Computed values

Task: estimate the DD-PBE0 result for an O vacancy in amorphous InGaZnO4 of low density (4.75 g/cm³) (168-atom sample no. 7) (remark: a learned potential made the glass; not checked against measurements).
Answer: long-range diffusion barrier relative to the most stable site, q = +2 1.65 eV

Task: estimate the HISS result for interstitial H in amorphous In-Ga-Zn oxide (In:Ga:Zn = 1:2:1) (171-atom sample no. 7) (remark: a learned potential made the glass; the activation energy is too high, to judge by measurements).
Answer: long-range diffusion barrier relative to the most stable site, q = +1 1.33 eV

Q: What does r2SCAN give for V_O defect in amorphous Ga₂O₃ (180-atom cell, configuration 5) (remark: a learned potential made the glass; not checked against measurements)?
A: The long-range diffusion barrier relative to the most stable site, q = +2 is 2.00 eV.

Q: What does r2SCAN give for V_O defect in amorphous In-Ga oxide, In/Ga = 1/1 (180-atom cell, configuration 2) (remark: a learned potential made the glass; not checked against measurements; corrected for the glass's own relaxation)?
A: The long-range diffusion barrier relative to the most stable site, q = +2 is 1.21 eV.

Q: What does HSE06 give for interstitial H in amorphous In-Ga-Zn oxide (In:Ga:Zn = 3:1:1) (168-atom sample no. 8) (remark: a learned potential made the glass; the activation energy is too high, to judge by measurements)?
A: The long-range diffusion barrier relative to the most stable site, q = +1 is 1.58 eV.

Task: estimate the HISS result for V_O defect in amorphous In-Zn oxide, In/Zn = 5/1 (174-atom cell, configuration 6) (remark: a learned potential made the glass; not checked against measurements; the highest saddle's energy is only estimated).
Answer: long-range diffusion barrier relative to the most stable site, q = +2 1.40 eV

Q: What does r2SCAN give for oxygen vacancy in 1:1:2 amorphous In-Ga-Zn oxide (In:Ga:Zn cation ratio) (162-atom cell, configuration 5) (remark: a learned potential made the glass; not checked against measurements)?
A: The long-range diffusion barrier relative to the most stable site, q = +2 is 1.28 eV.

Task: estimate the HSE06 result for V_O defect in amorphous Ga-Zn oxide, Ga/Zn = 2/1 (168-atom cell, configuration 6) (remark: a learned potential made the glass; not checked against measurements).
Answer: long-range diffusion barrier relative to the most stable site, q = +2 1.24 eV

Task: estimate the HSE06 result for interstitial H in amorphous In-Zn oxide (In:Zn = 1:2) (156-atom sample no. 2) (remark: a learned potential made the glass; the activation energy is too high, to judge by measurements; corrected for the glass's own relaxation).
Answer: long-range diffusion barrier relative to the most stable site, q = +1 1.50 eV

Task: estimate the r2SCAN result for an O vacancy in amorphous In-Zn oxide (In:Zn = 2:1) (168-atom sample no. 7) (remark: a learned potential made the glass; not checked against measurements; corrected for the glass's own relaxation).
Answer: long-range diffusion barrier relative to the most stable site, q = +2 1.07 eV

Q: What does r2SCAN give for V_O defect in amorphous In-Ga oxide, In/Ga = 1/2 (180-atom cell, configuration 6) (remark: a learned potential made the glass; not checked against measurements; corrected for the glass's own relaxation)?
A: The long-range diffusion barrier relative to the most stable site, q = +2 is 1.62 eV.

Q: What does DD-PBE0 give for interstitial H in amorphous In-Ga-Zn-O with an In:Ga:Zn atomic ratio of 4:1:1 (174-atom cell, configuration 4) (remark: a learned potential made the glass; the activation energy is too high, to judge by measurements)?
A: The long-range diffusion barrier relative to the most stable site, q = +1 is 1.48 eV.

Task: estimate the DD-PBE0 result for interstitial H in amorphous In-Ga-Zn-O with an In:Ga:Zn atomic ratio of 10:1:1 (177-atom cell, configuration 4) (remark: a learned potential made the glass; the activation energy is too high, to judge by measurements).
Answer: long-range diffusion barrier relative to the most stable site, q = +1 1.49 eV

Q: What does HSE06 give for an O vacancy in amorphous In-Ga-Zn oxide (In:Ga:Zn = 1:1:4) (156-atom sample no. 1) (remark: a learned potential made the glass; not checked against measurements)?
A: The long-range diffusion barrier relative to the most stable site, q = +2 is 1.67 eV.

Q: What does HSE06 give for a-In-Ga-O (In:Ga = 2:1) containing an H_i defect (180-atom cell, configuration 3) (remark: a learned potential made the glass; the activation energy is too high, to judge by measurements)?
A: The long-range diffusion barrier relative to the most stable site, q = +1 is 1.53 eV.

Q: What does HISS give for oxygen vacancy in 1:3:2 amorphous In-Ga-Zn oxide (In:Ga:Zn cation ratio) (168-atom cell, configuration 5) (remark: a learned potential made the glass; not checked against measurements)?
A: The long-range diffusion barrier relative to the most stable site, q = +2 is 1.62 eV.